A neutral Al atom on Ga's site in bare GaAs(110) with an in-plane strain of −3.0% (1.27 nm² slab cell) was studied in HSE06-D3(BJ)//r2SCAN+rVV10 (remark: r2SCAN+rVV10 missed its lab check), where its segregation energy from the sixth atomic layer to the top atomic layer (negative if favourable) equals 0.21 eV, its segregation energy from the sixth atomic layer to the second atomic layer (negative if favourable) equals -0.03 eV, its segregation energy from the sixth atomic layer to the third atomic layer (negative if favourable) equals 0.00 eV and its segregation energy from the sixth atomic layer to the fourth atomic layer (negative if favourable) equals 0.00 eV.
Within RPBE//r2SCAN+rVV10, a neutral P atom on Sb's site in clean (110)-oriented AlSb surface (1.61 nm² slab cell) (remark: r2SCAN+rVV10 missed its lab check) is found to have a segregation energy from the sixth atomic layer to the top atomic layer (negative if favourable) of 0.22 eV, a segregation energy from the sixth atomic layer to the second atomic layer (negative if favourable) of -0.07 eV, a segregation energy from the sixth atomic layer to the third atomic layer (negative if favourable) of 0.08 eV and a segregation energy from the sixth atomic layer to the fourth atomic layer (negative if favourable) of -0.01 eV.
Within HSE06-D3(BJ)//r2SCAN+rVV10, a neutral Sb atom on As's site in clean GaAs(110), strained by −3.0% in its plane (1.27 nm² cell) (remark: r2SCAN+rVV10 missed its lab check) is found to have a segregation energy from the sixth atomic layer to the top atomic layer (negative if favourable) of -0.43 eV, a segregation energy from the sixth atomic layer to the second atomic layer (negative if favourable) of -0.08 eV, a segregation energy from the sixth atomic layer to the third atomic layer (negative if favourable) of -0.11 eV and a segregation energy from the sixth atomic layer to the fourth atomic layer (negative if favourable) of -0.01 eV.
A neutral P atom on As's site in clean (110)-oriented AlAs surface (1.36 nm² slab cell) was studied in r2SCAN+rVV10 (remark: this method missed its lab check), where its segregation energy from the sixth atomic layer to the top atomic layer (negative if favourable) equals 0.17 eV, its segregation energy from the sixth atomic layer to the second atomic layer (negative if favourable) equals 0.00 eV, its segregation energy from the sixth atomic layer to the third atomic layer (negative if favourable) equals 0.03 eV and its segregation energy from the sixth atomic layer to the fourth atomic layer (negative if favourable) equals 0.00 eV.